HSE06 run on orthorhombic Ba3Au(110) surface (Cmcm), 8.4 Å film finished: calculated band gap = 0.00 eV
r2SCAN run on HfRhPtIn, thin (100)-oriented layer, about 8 Å thick, with Pb for the outermost In finished: electron work function = 4.30 eV
WC run on Sr2SbBr, thin (001)-oriented layer, about 10 Å thick ({100} on the underlying cubic axes), with P for the outermost Sb finished: ionization potential = 3.43 eV
HSE03 run on rhombohedral GaAlAsSb(11-20) surface (R3m), 8.4 Å film finished: ionization potential = 5.21 eV
LDA run on trigonal In2Al4As3Sb3 (P3m1), neutral Al(Sb) (site 2 of 3), 48-atom cell (remark: doubtful) finished: M_tot per cell = 0.198 Bohr magnetons, maximum atom-resolved spin moment = 0.010 Bohr magnetons
HSE06 run on monoclinic RuBiAs(010) surface (P2_1/c), 9.7 Å film finished: electron work function = 4.46 eV
PBEsol run on trigonal SrZn2P2 (P-3m1), In(Zn), 1 in 12 finished: energy of substitution = 1.10 eV
optB88-vdW run on hexagonal CaMg3(0001) surface (P6_3/mmc), 10.6 Å film finished: electron work function = 3.71 eV
HSE06+D3 run on monoclinic In2Al5GaTe4S4 (Cm) finished: calculated band gap = 0.63 eV
HSEsol run on monoclinic Li5CuO4(100) surface (C2/m), 4.5 Å film finished: calculated band gap = 2.66 eV
HSE06 run on orthorhombic CrRu3(100) surface (Imm2), 8.0 Å film finished: near-Fermi-level density of states (DOS, window half-width ≈ 0.2 eV) = 0.743 states/eV per atom
LDA run on hexagonal Zr5Al4 (P6_3/mcm), Sn(Al) (13-fold site), 1 in 16 finished: near-Fermi-level density of states (DOS, window half-width ≈ 0.4 eV) = 0.908 states/eV per atom
r2SCAN run on rhombohedral Mn3Co3Si2(11-20) surface (R3m), 7.9 Å film finished: net magnetization = 1.75 μB per atom
HSE06 run on tetragonal TaRu2In (P4/mmm) finished: calculated ε(lowest unoccupied) − ε(highest occupied) = 0.000 eV
HSE06 run on orthorhombic Bi3InTe6(110) surface (Cmc2_1), 9.6 Å film finished: nearest-neighbor distance averaged over all atoms = 2.879 Å, slab thickness between the outermost nuclei = 7.765 Å, closest atom–atom distance = 2.799 Å
TM run on hcp barium metal(10-10) surface (P6_3/mmc), 7.5 Å film finished: electron work function = 2.50 eV [lab value: Ba (bcc, Im-3m): work function = 2.52 eV]